crystal; symmetry; case; theory; remark; result
gas-phase ion-pair formation e⁻ + GaF3(py) → GaF3⁻ + pyridine⁺ + e⁻; -; py: pyridine; PBE0-D3(BJ)//ωB97X-D3(BJ); not checked against measurements; thermodynamic energy threshold E_thr at 0 K 8.79 eV
gaseous BCl3(SMe2); -; name: trichloro(dimethyl sulfide)boron; ωB97X-D3(BJ); -; "stockholder (Hirshfeld) charge on B 0.04 e; per-atom Cl Hirshfeld charge -0.15 e; Hirshfeld charge on the dimethyl sulfide ligand 0.41 e"
La–Ga co-doped polar o-phase ZrO2 (Pca2_1) with La on 3.12% and Ga on 3.12% of cation sites, compensated by vacancies on 1.56% of O sites; -; 0 GPa, Zr30LaGaO63 quasirandom supercell, single configuration; r²SCAN; not checked against measurements; "a-axis lattice constant 5.288 Å; b 5.066 Å; unit-cell edge c 5.120 Å"
Ni2ScAl; Fm-3m; -; LAK; not checked against measurements; "areal ballistic conductance for transport normal to the (001) plane 0.692 ×10¹⁵ S/m²; areal ballistic conductance for transport normal to the (110) plane 0.829 ×10¹⁵ S/m²; areal ballistic conductance for transport normal to the (111) plane 0.916 ×10¹⁵ S/m²; average Sharvin conductance per unit area over all plane orientations 0.828 ×10¹⁵ S/m²"
oxygen-vacancy–hydrogen complex near the interface of an amorphous HfO2 film on amorphous In2O3; -; distance from interface 1 into the amorphous HfO2: 1.0 Å; HSE06; "one site in one model; a lower structure may be missing; the passivant doesn't stay bonded at the defect; a nearby site is lower; a lower state of another sort isn't counted; its depth differs with its charge; not checked against measurements"; "binding energy (positive if bound) relative to interstitial H 5.4 Å into the amorphous HfO2, Fermi level at the VBM of amorphous In2O3 0.19 eV; E_B, positive when bound, relative to interstitial H 5.4 Å deep in amorphous HfO2, E_F at the centre of the amorphous In2O3 gap 0.19 eV; H binding energy relative to interstitial H 5.4 Å into a-HfO2, positive if bound, E_F at the CBM of a-In2O3 0.19 eV"
fluorinated (010)-oriented beta-phase Ga2O3, fluorine areal density 11.6×10¹⁴ cm⁻²; -; reaction Ga(acac)* + F* + Sn(acac)2(g) → Ga(acac)2* + SnF(acac)(g) at a top Ga atom (originally bonded to 3 F and 2 O), cell area 1.37 nm²; RPBE//r²SCAN+rVV10; "not checked against measurements; a state may be metastable; the surface is metastable, as it has a lower form"; ligand-uptake reaction energy 0.55 eV
clean Si0.75Ge0.25(001)-2×1; -; gain peak (mostly the Si-H stretch of SiH3 bonded to Si) in the infrared difference spectrum (after less before, reacting groups only, field normal to the surface, 20 cm-1 line width) of the step SiH4(g) → SiH3* + H* (at the two atoms of one dimer (bare Si and bare Si)), simulation cell of 2.4 nm²; r²SCAN+rVV10; the product may have lower forms; harmonic vibrational wavenumber ν̃ 2206 1/cm
4H-carborundum; P63mc, no. 186; As–H defect pair (As_Si–H_i), 4H polytype, charge +1, spin 1/2, on the quasi-cubic site of Si, about Cs symmetry, nucleus: C with 3 Si at 1.89 to 1.91 Å and 1 As at 1.92 Å, 1.92 Å from the atom with the most spin, mean of 2 alike; r²SCAN on HSE06 geometries; "this charge is never the stable one; in a test radical the isotropic part was over 25% off the all-electron value"; "A_iso(¹³C) 20.3 MHz; ¹³C anisotropic hyperfine parameter b (A∥ = a + 2b) 6.41 MHz"
dissociative electron ionisation of isolated AlCl(AsH3) (products: AlCl, AsH3⁺, 2 e⁻); -; -; r²SCAN-D4//ωB97X-D3(BJ); not checked against measurements; thermodynamic energy threshold E_thr at 0 K 9.81 eV
amorphous In-Ga-Zn oxide (In:Ga:Zn = 4:1:1); -; "In atom (neighbours O at 2.06, 2.10, 2.10, 2.11 and 2.45 Å; nearest metal Ga at 3.01 Å; 2.39 Å from the defect) at an O vacancy (charge +2; the missing O was bonded to 3 In and 1 Ga; nearest metals In at 2.2 Å, In at 2.3 Å, In at 2.4 Å, Ga at 2.4 Å and In at 3.1 Å)"; r²SCAN ΔSCF; "not checked against measurements; a learned potential made the glass; without the cell's charged background, about 0.2 eV higher per unit of positive charge"; core-electron binding energy shift ΔCEBE of In 3d from the In mean in the defect-free film 0.63 eV
ordered Hf0.5Zr0.5O2; Pc, no. 7; C–vacancy defect pair (CO–VO), polar orthorhombic phase, Hf and Zr in alternate (001) planes, charge +1, spin 1/2, on the O site with 2 Hf and 2 Zr at a mean 2.19 Å and the O site with 2 Hf and 2 Zr at a mean 2.19 Å, about C1 symmetry, nucleus: O with 2 Hf at 2.06 to 2.12 Å and 1 Zr at 2.11 Å, 2.83 Å from the atom with the most spin; HSE06; this charge is never the stable one; site-projected net spin of p character (PAW sphere) 0.020 electrons
gas-phase reaction TaCl4(dmp) → TaCl4 + dmp; -; dmp: 3-dimethylaminopropyl; PBE0-D3(BJ); not checked against measurements; "reaction enthalpy for bond cleavage at 298 K 293.8 kJ/mol; ΔS_rxn at 298 K and 1 bar 238 J/(mol K)"
non-crystalline In–Ga–Zn oxide with [In]:[Ga]:[Zn] = 3:1:2; -; "Zn atom (bonded to 4 O; 3.20 Å from the defect) at interstitial H (charge -1; as a hydroxyl; nearest metals Ga at 2.5 Å, In at 2.8 Å, Zn at 2.8 Å, Zn at 3.2 Å and Ga at 3.3 Å)"; LAK on r²SCAN geometries; "such values missed their lab check; a learned potential made the glass; it may ionize in a larger cell; metals trap two of the electrons, and in HSE06 such forms are almost never as stable as charge +1"; zinc-67 quadrupolar coupling C_Q 11.6 MHz
aqueous ligand substitution [TaF3(OH)2(H2O)] + HF → [TaF4(OH)(H2O)] + H2O; -; -; r²SCAN-D4/SMD//B3LYP-D4 with no outer waters; not checked against measurements, and ωB97M-V/SMD's mean absolute error on binding constants is 8.1 log units; common logarithm of the reaction equilibrium constant at 25 °C 8.9
Mn(CO)3⁺ + OH + 2e⁻ channel in electron ionization of gas-phase Mn(OH)(CO)3; -; -; B2GP-PLYP-D3(BJ)//ωB97X-D3(BJ); not checked against measurements; thermodynamic energy threshold E_thr at 0 K 11.64 eV
AlCl3 on a-SiO2 with 2.1 OSiMe3 and 2.1 OH per nm²; -; 0.69 intact molecules per nm²; ωB97M-V//r²SCAN+rVV10; "not checked against measurements; distant slab atoms move, so it may depend on the cell's size; one small patch, and a learned potential made the glass; the surface is metastable, as it has a lower form"; adsorption energy using one-half the total energy of free Al2Cl6 as the zero -1.12 eV